Computed values

trigonal MgLaNi2Si2 (space group P-3m1, #164), (11-20) slab, 8.2 Å thick layer by HSE06 → work function 3.86 eV
triclinic PdB11Si4 (space group P1, #1), middle pair by r²SCAN (remark: doubtful: the reference from which the result counts may be unsound) → interaction energy of the pair (negative for attraction) -2.558 eV
tetragonal Ti4MoNi (space group P4/mmm, #123) by mBEEF → calculated band gap 0.00 eV
CsNaTiO3 (space group Cmcm), S substituting for O (6-fold site), 1 in 18 by HSE06 → substitution energy 2.48 eV
Pd5Cu4 (space group I4/mmm), (110) surface, 22.7 Å film by PBEsol → surface energy 1.83 J/m²
trigonal Sr2Ni4GeSi (space group P-3m1, #164) by HSE06 (remark: doubtful: it includes the strain energy of another functional's geometry) → formation energy -0.45 eV per atom
orthorhombic Zr3MoSi2 (space group Pmc2_1, #26), chromium substituting for molybdenum, 1 out of 4 by PBEsol → lattice constant a 3.450 Å, lattice constant b 9.024 Å, lattice constant c 6.900 Å, mean distance from the doped site to its 4 nearest neighbours 2.623 Å, change in volume per atom -0.324 %
Pb7Se2Te5 (space group P-1), Sb substituting for Pb (site 1 of 4), 1 in 14 by r²SCAN → lattice constant a 4.567 Å, lattice constant b 7.840 Å, lattice constant c 13.65 Å, change in volume per atom -0.072 %
CaLaSi2 (space group Cmcm), (001) surface, 16.4 Å film by optB86b-vdW (remark: doubtful: it includes the strain energy of another functional's geometry) → surface energy 1.17 J/m²
rhombohedral TiW3 (space group R-3m, #166), (0001) slab, 4.6 Å thick layer by r²SCAN → work function 3.64 eV
trigonal Cr2Mn (space group P-3m1, #164), (10-11) slab, 9.9 Å thick layer by HISS → density of states within about 0.2 eV of the Fermi level 0.699 states/eV per atom
LaPtPdAl2 (space group P4/nmm) by HSE06 → calculated band gap 0.00 eV